tetragonal Bi2Lu2Cs2S in #139, +1.6% [100] uniaxial strain by DFT (PBEsol) -> volume 37 Å³/atom
FePb2SeTe2 in C2/m by DFT (PBEsol) -> density ρ 8.009 g/cm3
orthorhombic Pt5Mo3 in #65 by r2SCAN meta-GGA -> enthalpy of formation -0.2 eV atom⁻¹
rhombohedral Hg4PbMg2Se7 in #160 by PET-OMat-S (machine-learned potential) -> volume 31 Å³/atom
calcite-type AlBO3 by r2SCAN meta-GGA -> effective mass of electrons 1.00 m₀
tetragonal GaIn4Au3Ba2 in #115, -1% biaxial strain parallel to (100) by DFT (PBEsol) (remark: doubtful) -> strain energy per atom 1.789 meV per atom
orthorhombic InCuTe2 in #31, -3% biaxial strain parallel to (001) by PET-OMAD-S (machine-learned potential) -> strain energy per atom 8.915 meV per atom, mean in-plane normal stress in the tension-positive convention -1.617 GPa
Mg5Pt6Al in Immm by r2SCAN meta-GGA -> incompressibility 148 GPa